DFT results

Formula	Symmetry	System	Functional	Remark	Average displacement of first-nearest-neighbor atoms away from the defect site [Å]	Largest displacement of a host atom [Å]
Al5As3InSb3	#156	neutral antisite Al on the Sb sublattice (site 1 of 3), 36 atoms per supercell	r2SCAN meta-GGA	-	-0.065	0.110
Ba3MnO9Ti2	#164	neutral antisite Ti on the Ba sublattice (site 1 of 2), 45 atoms per supercell	r2SCAN meta-GGA	doubtful: the cell's symmetry or starting geometry may have kept it from a lower structure	-0.078	0.106
BaMnO3	R3m	neutral Mn vacancy (site 3 of 3), 30-atom cell	r2SCAN meta-GGA	-	0.176	0.293
Nb2Ta5Ti	#139	neutral antisite Nb on the Ta sublattice (next to 8 Ta), 32 atoms per supercell	r2SCAN meta-GGA	-	-0.011	0.035
AlAs4Ga4Sb	#160	neutral As vacancy (site 2 of 4), 30 atoms per supercell	r2SCAN meta-GGA	-	-0.194	0.473
Ag2Al4MoNb	#25	neutral Al vacancy (site 1 of 4), 32 atoms per supercell	r2SCAN meta-GGA	-	0.009	0.092
Al4AsP2Sb	#38	neutral antisite As on the Sb sublattice, 48 atoms per supercell	r2SCAN meta-GGA	-	-0.142	0.146
Al3IrTi	#221	neutral Ir vacancy, 30 atoms per supercell	r2SCAN meta-GGA	-	0.006	0.064
As3GaIn6P4	#1	neutral In vacancy (site 1 of 6), 28 atoms per supercell	r2SCAN meta-GGA	-	-0.718	2.439
Ir2SnU2	#127	neutral U vacancy, 30 atoms per supercell	DFT (PBEsol)	-	0.056	0.176
Mg3S4Te2Zn3	#156	neutral Mg vacancy (site 3 of 3), 36 atoms per supercell	r2SCAN meta-GGA	-	-0.243	0.298
AlGeV6	#200	neutral antisite Ge on the Al sublattice, 32 atoms per supercell	r2SCAN meta-GGA	-	-0.010	0.012
Ag2BiK4Sb	#38	neutral Ag vacancy, 32 atoms per supercell	r2SCAN meta-GGA	-	0.082	0.176
Hf2Mg3N6Ta	#12	neutral Mg vacancy (site 1 of 2), 36 atoms per supercell	r2SCAN meta-GGA	-	0.105	0.121
O8Ti2VW	#65	neutral antisite W on the Ti sublattice, 24 atoms per supercell	r2SCAN meta-GGA	not the ground state	-0.004	0.067
La6SiGe2Se3	C2/m	neutral Ge vacancy, 36-atom cell	r2SCAN meta-GGA	-	0.065	0.069
MoN7Ti4Zr2	#2	neutral N vacancy (next to 2 Mo and 4 Ti), 42 atoms per supercell	r2SCAN meta-GGA	-	-0.074	0.189
MoSn2	I4/mcm	neutral Mo-on-Sn antisite, 24-atom cell	r2SCAN meta-GGA	-	-0.048	0.124
HfSi4Ti	#51	neutral antisite Si on the Ti sublattice, 48 atoms per supercell	r2SCAN meta-GGA	-	0.008	0.075
La2Ni3ZnSi4	P-4m2	neutral Si vacancy (site 3 of 3), 30-atom cell	r2SCAN meta-GGA	-	0.179	0.308
AlCr8HfTa2	#156	neutral Cr vacancy (site 1 of 4), 36 atoms per supercell	r2SCAN meta-GGA	-	-0.039	0.072
HfTe10Ti4	#164	neutral antisite Ti on the Te sublattice (site 4 of 5), 45 atoms per supercell	r²SCAN+D3(BJ)	-	0.041	0.156
IrLa3Pd2Sn3	#189	neutral antisite Pd on the La sublattice, 27 atoms per supercell	r2SCAN meta-GGA	-	-0.016	0.124
CeC3O6H3	#160	neutral O vacancy (3-fold site), 26 atoms per supercell	DFT (PBEsol)	-	-0.895	1.162